Calculated properties

We ran HSE06 on KO2F2 (C2/m) (remark: without LO-TO splitting) and found that its top optical phonon is 1795 cm-1.

We ran LDA on TiCu2Al (#225) (remark: without LO-TO splitting) and found that its top optical phonon is 297 cm-1.

When RhPt5 (#12) (+3.6% uniaxial strain along [100], other dimensions held) is calculated with HSE06 (remark: without LO-TO splitting), the top optical phonon is 190 cm-1.

When RuPt (#123) (+1.8% shear strain between [100] and [001]) is calculated with LDA (remark: without LO-TO splitting), the top optical phonon is 219 cm-1.

When TaTiCrRu (P4mm) is calculated with r2SCAN (remark: without LO-TO splitting), the top optical phonon is 311 cm-1.

When Cs3AgTe (#176) (-1% uniaxial strain along [0001]) is calculated with PBEsol (remark: without LO-TO splitting), the top optical phonon is 168 cm-1.

When In4LaY (#216) is calculated with HSE03 (remark: without LO-TO splitting), the top optical phonon is 200 cm-1.

When CaLaLiS3 (#12) is calculated with PET-MAD-S 1.6 (machine-learned potential) (remark: without LO-TO splitting), the top optical phonon is 384 cm-1.